Calculated properties

r2SCAN gives monoclinic Ba3 F16 Mg4 Sr1 in Cm a shear modulus of elasticity of 34.0 GPa, a Young's modulus (Y) of 86.8 GPa, a Poisson's ratio of 0.28, a mass density of 4.39 g/cm³, a K of 61.5 GPa and a universal anisotropy index A^U of 0.72.

r²SCAN+U predicts that MnTaO3F in P-1 has a shear modulus of elasticity of 44.9 GPa, a Young's modulus (Y) of 120 GPa, a Poisson's ratio of 0.34, a mass density of 6.48 g/cm³, a K of 116 GPa and a universal anisotropy index A^U of 1.5.